Q: What does ωB97M-V//r2SCAN+rVV10 give for the etch step *Ga + *NH2 + HF(g) + NH3(g) → *Ga-F + NH3(g) + NH3(g) (HF turning NH2 into NH3, with NH3 as the proton's relay) on GaN(0001) with 75% of the surface Ga atoms terminated by NH2 and 25% by NH3 (periodic surface cell, 1.05 nm² in area) (remark: not checked against measurements; includes a rearrangement after desorption; the polar slab has an unscreened field)?
A: The desorption energy of the two gaseous products together is -0.83 eV.

Task: estimate the RPBE//r2SCAN+rVV10 result for the etch step *Zn + *OH + HF(g) + NH3(g) → *Zn-F + H2O(g) + NH3(g) (HF turning OH into H2O, with NH3 as the proton's relay, with its F going to Zn) on amorphous InGaZnO4 with 6.9 OH per nm² (1.16 nm² cell) (remark: not checked against measurements; a better way to the gas may need less; one patch of a glass that a learned potential made; the product is barely a minimum; the surface is metastable, as it has a lower form).
Answer: desorption energy of the two gaseous products together 1.15 eV

Q: What does HSE06-D3(BJ)//r2SCAN+rVV10 give for the etch step *Zr + *OH + HF(g) + HF(g) → *Zr-F + HF(g) + H2O(g) (HF turning OH into H2O, with a second HF as the proton's relay) on hydroxylated m-ZrO2(001) with 7.5 bridging OH per nm² (simulation box with 1.07 nm² in-plane area) (remark: not checked against measurements; a better way to the gas may need less)?
A: The desorption energy E_des of both gas-phase products is 1.83 eV.

Task: estimate the rev-vdW-DF2//r2SCAN+rVV10 result for the etch step (*O)SiF3 + HF(g) + MeOH(g) → *OH + CH3OH(g) + SiF4(g) (HF breaking the last Si-O back bond, with MeOH as the proton's relay; once the site has reacted with 2 HF) on amorphous SiO2 with 4.1 OH per nm² (at the Si that starts bonded to F at 1.56, F at 1.57, F at 1.57 and O at 1.60 Å, whose 1.60 Å bond breaks, 1.45 nm² cell) (remark: not checked against measurements; a better way to the gas may need less; one patch of a glass that a learned potential made; one site of one small amorphous model; the surface is metastable, as it has a lower form).
Answer: desorption energy E_des of both gas-phase products 0.92 eV

Task: estimate the RPBE//r2SCAN+rVV10 result for the etch step *Ta + *OH + HF(g) + H2O(g) → *Ta-F + H2O(g) + H2O(g) (HF turning OH into H2O, with H2O as the proton's relay) on noncrystalline Ta2O5 surface with 4.7 OH per 100 Å² (at a site with one Ta that starts bonded to O at 1.88, O at 1.89, O at 1.90, O at 1.91 and O at 2.05 Å, 1.27 nm² cell) (remark: not checked against measurements; a better way to the gas may need less; one patch of a glass that a learned potential made; the surface is metastable, as it has a lower form).
Answer: desorption energy E_des of both gas-phase products 0.70 eV